Simulation summary

Task: estimate the DFT-r2SCAN result for rhombohedral PaSc₃Tc₃ (space group #160).
Answer: imaginary part of the dielectric constant due to interband transitions at 0.5 eV 51, imaginary part of the dielectric constant due to interband transitions at 0.75 eV 21, imaginary part of the dielectric constant due to interband transitions at 1 eV 22, imaginary part of the dielectric constant due to interband transitions at 1.25 eV 24, imaginary part of the dielectric constant due to interband transitions at 1.5 eV 29 and imaginary part of the dielectric constant due to interband transitions at 2 eV 30

Task: estimate the DFT-r2SCAN result for tetragonal Ca₂IrPd₃As₄ (space group #115).
Answer: imaginary part of the dielectric constant due to interband transitions at 3 eV 8.6 and imaginary part of the dielectric constant due to interband transitions at 5 eV 7.2

Q: What does DFT-r2SCAN give for orthorhombic YRuSi (space group #62)?
A: The imaginary part of the dielectric constant due to interband transitions at 3 eV is 14 and the imaginary part of the dielectric constant due to interband transitions at 5 eV is 9.5.

Q: What does DFT-r2SCAN give for perovskite LiNiH₃?
A: The imaginary part of the dielectric constant due to interband transitions at 3 eV is 1.7 and the imaginary part of the dielectric constant due to interband transitions at 5 eV is 1.3.

Task: estimate the DFT-r2SCAN result for orthorhombic Sc₅CP₂ (space group #55).
Answer: imaginary part of the dielectric constant due to interband transitions at 3 eV 12 and imaginary part of the dielectric constant due to interband transitions at 5 eV 8.4

Q: What does DFT-r2SCAN give for rhombohedral CaAu₄In₂Al (space group #166)?
A: The imaginary part of the dielectric constant due to interband transitions at 0.5 eV is 71, the imaginary part of the dielectric constant due to interband transitions at 0.75 eV is 62, the imaginary part of the dielectric constant due to interband transitions at 1 eV is 48, the imaginary part of the dielectric constant due to interband transitions at 1.25 eV is 27, the imaginary part of the dielectric constant due to interband transitions at 1.5 eV is 24 and the imaginary part of the dielectric constant due to interband transitions at 2 eV is 26.

Task: estimate the DFT-r2SCAN result for monoclinic Sc₄GaSe₂S (space group #10).
Answer: imaginary part of the dielectric constant due to interband transitions at 0.5 eV 16, imaginary part of the dielectric constant due to interband transitions at 0.75 eV 18, imaginary part of the dielectric constant due to interband transitions at 1 eV 17, imaginary part of the dielectric constant due to interband transitions at 1.25 eV 16, imaginary part of the dielectric constant due to interband transitions at 1.5 eV 14 and imaginary part of the dielectric constant due to interband transitions at 2 eV 10

Q: What does DFT-r2SCAN give for Au3Sb2 (space group R-3m)?
A: The imaginary part of the dielectric constant due to interband transitions at 3 eV is 6.7 and the imaginary part of the dielectric constant due to interband transitions at 5 eV is 3.8.